First-principles data

When Ti3NbSi2 (space group Cmcm) is calculated with GGA-PBEsol, the theoretical band gap is 0.0 eV.